We ran HSE on Nb on Zr's site next to interstitial H in monoclinic ZrO2 (P21/c) (charge +1, spin 1/2, about C1 symmetry, nucleus: Nb with 7 O at 2.05 to 2.21 Å and 1 H at 2.34 Å, part of the defect and with the most spin) and found that its Voronoi atomic spin population ρ is 0.759 electrons, its s contribution to the site's PAW-sphere spin magnetisation is 0.005 electrons, its net p-electron spin within the atom's projector augmented-wave sphere is 0.007 electrons and its d-orbital spin population in the atom's PAW sphere is 0.745 electrons.

When an ordered monolayer of the carboxylic acid C12H25NO2 (R-COOH → RCOO* + H*, R = 11-aminoundecyl, H* on a surface anion) on bare α-Al2O3(0001) (5.11 molecules per nm², 1 per cell) is calculated with r2SCAN+rVV10 on rev-vdW-DF2 geometries (remark: this kind of calculation missed its lab check; such changes were mostly too negative), the work function change upon coating (vacuum level shift, no band bending) is -0.48 eV.

When a C atom (in C8H13Pt; bonded to H and 2 C, and to 2 W of the surface; one of 2 alike) of reacted Pt(MeCp)Me3 (split into C8H13Pt (on W) and CH3 (on W)) on clean W(110) (θ = 0.88 nm⁻²) is calculated with PBEsol ΔSCF on r2SCAN+rVV10 geometries (remark: not checked against measurements; other products may be lower), the core-level C 1s binding-energy shift (relative to C bonded to H, 2 C and Pt in gaseous Pt(MeCp)Me3, a mean over 4 such atoms, after adding the adsorbate-free surface's work function) is -0.84 eV.

We ran HSE on a germanium vacancy close to the Ge(001)/GeO₂ interface (0.1 Å deep in the a-GeO₂ layer measured from interface 2, bonded to 1 Ge and 3 O) (remark: one site in one model; includes a wider rearrangement of the stack; the carrier is trapped on other atoms nearby; not converged with the cell's size; this method missed its lab check) and found that its effective correlation energy U_eff at charge state +1 is -0.64 eV.

We ran r2SCAN+rVV10 on the ligand transfer F* + Si(CH3)4 → CH3* + SiF(CH3)3, which hands CH3 to a top Sc atom (originally bonded to 6 F) on ScF3(100) at its sixfold site (1.62 nm² cell) and found that its zero-point correction to the activation barrier from the adsorbed state is -0.05 eV, its zero-point energy correction to the transition-state energy, relative to the separated reactants is -0.03 eV, its zero-point correction to the adsorption energy before reaction is 0.02 eV and its reaction ZPE change, ΔZPE_rxn (separated products minus separated reactants) is -0.04 eV.

We ran ωB97M-V without VV10//ωB97X-D3(BJ) on gaseous SbH2(NEt2) (name: (diethylamido)dihydridoantimony) (remark: not checked against measurements) and found that its electronic contribution to the mean static polarizability is 15.3 Å³.

When the step Mo(C₆H₆)₂* → Mo(cyclo[CCHCHCHCHCH])(C₆H₆)* + H* on Mo(321) at a CO precoverage of 6.6 × 10¹⁴ cm⁻² (lateral cell area: 1.67 nm²) is calculated with harmonic transition-state theory on RPBE//rev-vdW-DF2 (remark: may be too fast, as any rise to the separated fragments isn't counted), the log10 of the reactive uptake coefficient at 300 °C, excluding site blocking by the layer is -12.2.

We ran HSE06-D3//r2SCAN+rVV10 on SiMe3Cl adsorbed on AlN(10-10), with one F on each top Al and one H on each top N (molecular adsorption, coverage 1.08 nm⁻²) (remark: not checked against measurements) and found that its electronic adsorption energy ΔE_ads, exothermic negative is -0.66 eV.